DFT results

Q: What does DFT-HSE06 give for a (0001) slab of V2Ru intermetallic (about 13 Å thick ({111} on the underlying cubic axes), with Nb for the outermost V)?
A: The workfunction is 3.45 eV.

Q: What does HSEsol give for the (10-10) surface of CuPd6AuSn4 (P-3m1) (11.7 Å film)?
A: The workfunction is 4.72 eV.

Q: What does DFT-PBEsol give for the (10-11) surface of Nb7Mn6 (R-3m) (8.4 Å film)?
A: The workfunction is 4.16 eV.

Task: estimate the SOGGA result for a (311) slab of PtAl2 intermetallic (about 7 Å thick, with In for the outermost Al).
Answer: workfunction 4.32 eV

Q: What does DFT-r2SCAN give for the (0001) surface of Ta3Te4 (P63/m) (8.9 Å film)?
A: The workfunction is 4.38 eV.

Q: What does r²SCAN+rVV10 give for the (0 0 1) face of Nb2O2F3 (C2/c) (5.4 Å film)?
A: The workfunction is 4.69 eV.

Task: estimate the v2-sregTM result for the (1 1 0) face of TaWMo2 intermetallic (P4/mmm) (9.0 Å film).
Answer: workfunction 4.72 eV

Task: estimate the HISS+SOC result for a (11-20) slab of magnesium zinc phosphide MgZn2P2 (about 8 Å thick (on the ordered crystal's own axes), with Cu for the outermost Zn) (remark: doubtful: this k-mesh is coarse for a metal).
Answer: workfunction 5.24 eV

Q: What does WC give for a (001) slab of TaPt2 intermetallic (about 10 Å thick, with Ag for the outermost Pt)?
A: The workfunction is 4.80 eV.

Q: What does DFT-r2SCAN give for the (0 1 0) face of MgRuGa2 intermetallic (P21/c) (7.4 Å film)?
A: The workfunction is 4.49 eV.

Q: What does DFT-r2SCAN give for the (1 0 0) face of tantalum iron silicide TaFeSi (Pnma) (9.2 Å film)?
A: The workfunction is 4.80 eV.

Q: What does DFT-r2SCAN give for the (1 0 1) face of La3ZnIn2 intermetallic (P4/mmm) (10.8 Å film)?
A: The workfunction is 3.10 eV.

Task: estimate the r²SCAN+SOC result for the (1 1 0) face of titanium tantalum germanide Ti2TaGe (P4/mmm) (11.7 Å film).
Answer: workfunction 4.55 eV

Q: What does PBEsol+SOC give for the (101) surface of CeRuAsO (P4/nmm) (7.2 Å film)?
A: The workfunction is 2.94 eV.

Task: estimate the AM05 result for the (1 0 0) face of Mg2Au2Ag3 intermetallic (C2/m) (8.8 Å film).
Answer: workfunction 3.15 eV

Task: estimate the HISS result for the (0001) face of Nb3W intermetallic (R-3m) (4.6 Å film).
Answer: workfunction 3.43 eV

Q: What does BEEF-vdW give for the (11-20) face of BaIrNiZn intermetallic (R3m) (6.4 Å film) (remark: doubtful: the cells may differ in a second way, such as a distortion that only some of them made, so their differences needn't come from the stated change)?
A: The workfunction is 3.46 eV.

Q: What does HISS+SOC give for the (010) surface of Ba2ZnAl2 (Immm) (13.7 Å film)?
A: The workfunction is 3.09 eV.

Task: estimate the DFT-r2SCAN result for the (11-20) face of PdNiIn3 intermetallic (P-3m1) (4.4 Å film).
Answer: workfunction 4.40 eV

Task: estimate the SCAN+rVV10 result for the (1 1 0) face of LaPt3Al2 intermetallic (Cmcm) (19.0 Å film).
Answer: workfunction 3.88 eV

Task: estimate the r²SCAN+rVV10 result for the (0 1 0) face of Sc6NiZn5 intermetallic (Cmmm) (13.9 Å film).
Answer: workfunction 3.91 eV

Q: What does TM give for the (1 0 0) face of SrRhZn intermetallic (P4/nmm) (11.2 Å film)?
A: The workfunction is 3.01 eV.

Q: What does DFT-r2SCAN give for the (0 0 1) face of B1 NdP (8.7 Å film)?
A: The workfunction is 3.81 eV.

Q: What does vdW-DF3-opt2 give for the (10-10) face of Y3IrAg2 intermetallic (P-3m1) (17.1 Å film)?
A: The workfunction is 3.58 eV.

Q: What does DFT-HSE06 give for the (11-20) face of lanthanum yttrium sulfide LaYS2 (R-3m) (7.9 Å film)?
A: The workfunction is 2.33 eV.

Q: What does r²SCAN+SOC give for the (1 0 0) face of MgRh2Zn2 intermetallic (P4/mbm) (3.4 Å film)?
A: The workfunction is 4.30 eV.

Task: estimate the TASK result for the (11-20) face of barium calcium arsenide BaCaAs2 (P-6m2) (7.1 Å film) (remark: doubtful).
Answer: workfunction 2.21 eV

Task: estimate the DFT-HSE06 result for the (1 0 0) face of LaGa3Al intermetallic (I4mm) (6.7 Å film).
Answer: workfunction 4.02 eV

Q: What does DFT-r2SCAN give for the (10-10) surface of Sc3NiAl3Si2 (P-62m) (5.7 Å film)?
A: The workfunction is 3.68 eV.

Task: estimate the DFT-HSE06 result for the (10-10) face of Zr3RhGa5 intermetallic (P-62m) (17.2 Å film).
Answer: workfunction 3.58 eV

Q: What does DFT-PBEsol give for the (1 0 0) face of Co2NiAg intermetallic (I4/mmm) (7.1 Å film)?
A: The workfunction is 4.68 eV.

Q: What does HSE12 give for the (110) surface of YNb2Ru3 (P4/mmm) (4.4 Å film) (remark: doubtful)?
A: The workfunction is 3.97 eV.